DFT (PBEsol) predicts that GaPOS3 in P1 has an elastic Debye temperature of 304.4 K.
DFT (PBEsol) predicts that Sn2CaK2S4 in C2/m (+3.6% biaxial strain in the (100) plane, other dimensions held) (remark: doubtful) has a mean electronic relative permittivity of 5.486 and a long-wavelength refractive index (mean over directions) of 2.342.
r2SCAN meta-GGA gives GaAl4PAs4 in Imm2 (remark: without LO-TO splitting) a highest zone-center phonon of 430 cm-1.
MGGAC predicts that Na3AsS4 in I-43m has a calculated band gap of 2.59 eV.
DFT (PBEsol) predicts that Be3ZnS3Te in R3m has a volume of 17.2 Å³/atom.
HSE06 hybrid DFT predicts that SnCu2STeSe in P2_1 has a formation energy of -0.33 eV/atom.
DFT (PBEsol) gives antiperovskite PdCo3N a lowest optical phonon at the zone centre (negative if imaginary) of 110.7 cm⁻¹.
rigid-ion Morse (force field) predicts that ZnSrO2 in Cmcm (remark: doubtful: the cell is unstable against strain in DFT) has a shear modulus (Hill average) of 30.77 GPa, a Young's modulus (Hill average) of 83.51 GPa, a Poisson's ratio (Hill average) of 0.357, a longitudinal speed of sound in a polycrystal of 5.015 km/s, a transverse speed of sound in a polycrystal of 2.364 km/s and an elastic Debye temperature of 329.0 K.
DFT-LDA predicts that Sn2As2Te5 in P-3m1 (+2% biaxial strain in the (0001) plane) has an energy relative to the unstrained cell of 5.822 meV/atom and a mean in-plane stress, positive in tension of 1.608 GPa.
HSEsol predicts that Al3B2P3As2 in R3m (+1.5% biaxial strain in the (0001) plane) has a lowest optical phonon at the zone centre (negative if imaginary) of 69.08 cm⁻¹.
optB88-vdW gives CdI2-type SiS2 (+0.5% uniaxial strain along [11-20]) an energy relative to the unstrained cell of 0.235 meV/atom and a uniaxial stress, positive in tension of 0.891 GPa.
DFT (PBEsol) predicts that InCuTe2 in R3m (remark: without LO-TO splitting) has a highest zone-center phonon of 189 cm-1.
r2SCAN meta-GGA predicts that Heusler SnRu2Zr has a density of states within about 0.4 eV of the Fermi level of 0.199 states/eV per atom.
BLYP gives SnSrP2O8 in P-3 an electron effective mass of 0.67 m_e.
DFT (PBEsol) predicts that MgTiRhTl in F-43m (remark: without LO-TO splitting) has a highest zone-center phonon of 299 cm-1.
r2SCAN+SOC predicts that Al2In2P3Sb in R3m (+2% biaxial strain in the (11-20) plane) has an energy relative to the unstrained cell of 8.699 meV/atom and a mean in-plane stress, positive in tension of 2.714 GPa.
r2SCAN+D3(BJ) gives IrSnSe4 in C2/m a lattice constant a of 11.52 Å, a lattice constant b of 3.713 Å, a lattice constant c of 6.648 Å, a density of 7.503 g/cm³, a mean distance to the nearest neighbour of 2.519 Å and a β of the conventional cell of 102.6 °.
DFT (PBEsol) gives LaPtIrP2 in I-4m2 a resistivity times mean free path, ρλ (in the basal plane) of 13.45 10⁻¹⁶ Ω m², a resistivity times mean free path, ρλ (along c) of 19.10 10⁻¹⁶ Ω m² and a Poisson's ratio (Hill average) of 0.393.
HSE06 hybrid DFT gives CuAu2Pd5 in I4/mmm (remark: doubtful) a density of states within about 0.2 eV of the Fermi level of 0.532 states/eV per atom.
PET-OMat-S (machine-learned potential) gives SnGe in C2/m (at 6 GPa) (remark: without LO-TO splitting) a highest zone-center phonon of 289 cm-1.
r2SCAN meta-GGA gives Cu2Rh4Zr5Hf in I4mm (+3% biaxial strain in the (110) plane) a strain normal to the (110) plane of -4.524 %.
DFT (PBEsol) predicts that Mg3Zn2S3Se2 in R3m (at 3 GPa) has a volume of 21.5 Å³/atom.
r2SCAN meta-GGA predicts that SnZn2Mg2SiO8 in C2/m (remark: doubtful) has a hole mass (harmonic mean over directions) of 1.546 m_e.
PET-OMat-S (machine-learned potential) predicts that Zn2Au3Mo in P4/mmm has a bulk modulus of 132 GPa.
revPBE0 gives InCuZnMgS4 in I-4 (+6.75% shear strain between [001] and [110]) a calculated smallest direct gap of 2.863 eV.
PET-MAD-S 1.6 (machine-learned potential) gives Zn2MgSrSi2 in C2/m a volume of 20.2 Å³/atom.
DFT (PBEsol) gives Cu2ScInO2Te2 in P4mm (at 15 GPa) a density of states within about 0.2 eV of the Fermi level of 0.192 states/eV per atom.
DFT (PBEsol) predicts that Ga2Te5 in I4/m (+1.2% biaxial strain in the (001) plane) has a volume of 30.5 Å³/atom.
r2SCAN+SOC predicts that TaVGa in Imma has a formation energy of -0.28 eV/atom.
r2SCAN meta-GGA predicts that ZnSrOS in P6_3mc has a mean lattice thermal conductivity at 300 K of 5.665 W/(m K), a lattice thermal conductivity across the c axis at 300 K of 6.091 W/(m K), a lattice thermal conductivity along the c axis at 300 K of 4.811 W/(m K) and a mean lattice thermal conductivity at 300 K with a single isotope of each element of 5.767 W/(m K).
optB88-vdW gives CrTiNa2Te4 in P2/m (remark: doubtful) a density of states within about 0.2 eV of the Fermi level of 0.452 states/eV per atom.
DFT (PBEsol) gives NiTi in P4/nmm a lowest optical phonon at the zone centre (negative if imaginary) of 153.7 cm⁻¹.